We ran r2SCAN meta-GGA on Ni₄PdAl₅ [P4/mmm] and found that its average Bader volume of Ni is 17.9 Å³, its average Bader volume of Pd is 20.7 Å³ and its average Bader volume of Al is 6.0 Å³. We ran r2SCAN meta-GGA on Sr₃Ni₂Si₃ [Cmcm] and found that its average Bader volume of Sr is 20.1 Å³, its average Bader volume of Ni is 18.9 Å³ and its average Bader volume of Si is 26.1 Å³. When Sr₅LaAg₆ [Immm] is calculated with r2SCAN meta-GGA, the average Bader volume of Sr is 21.3 Å³, the average Bader volume of La is 25.6 Å³ and the average Bader volume of Ag is 36.3 Å³. When MgCo₅(P₂O₇)₄ [P1] is calculated with r2SCAN+U, the average Bader volume of Mg is 5.1 Å³, the average Bader volume of Co is 8.6 Å³, the average Bader volume of P is 2.8 Å³ and the average Bader volume of O is 14.9 Å³. When IrSF [R3m] is calculated with r2SCAN+rVV10, the average Bader volume of Ir is 15.8 Å³, the average Bader volume of S is 18.8 Å³ and the average Bader volume of F is 12.7 Å³. When Cu₃Zn₄Ga [Pmma] is calculated with r2SCAN meta-GGA, the average Bader volume of Cu is 12.9 Å³, the average Bader volume of Zn is 12.7 Å³ and the average Bader volume of Ga is 14.5 Å³. We ran r2SCAN meta-GGA on LaBN2 [P-1] and found that its average Bader volume of La is 18.6 Å³, its average Bader volume of B is 2.1 Å³ and its average Bader volume of N is 15.1 Å³. We ran r2SCAN+U+rVV10 on Mn₃F₈·12H₂O [P1̄] and found that its average Bader volume of Mn is 8.5 Å³, its average Bader volume of O is 18.1 Å³, its average Bader volume of H is 1.7 Å³ and its average Bader volume of F is 15.2 Å³. When Zr₃NiP₂ [Pnma] is calculated with r2SCAN meta-GGA, the average Bader volume of Zr is 15.4 Å³, the average Bader volume of Ni is 13.2 Å³ and the average Bader volume of P is 20.6 Å³. When NbMoC [Fdd2] is calculated with r2SCAN meta-GGA, the average Bader volume of Nb is 14.0 Å³, the average Bader volume of Mo is 15.2 Å³ and the average Bader volume of C is 10.3 Å³. We ran r2SCAN+U on CuRuF₇ [Imma] and found that its average Bader volume of Cu is 8.8 Å³, its average Bader volume of Ru is 9.4 Å³ and its average Bader volume of F is 14.7 Å³. We ran r2SCAN meta-GGA on La₆Pt₅Au [C2/m] and found that its average Bader volume of La is 22.0 Å³, its average Bader volume of Pt is 33.0 Å³ and its average Bader volume of Au is 33.5 Å³.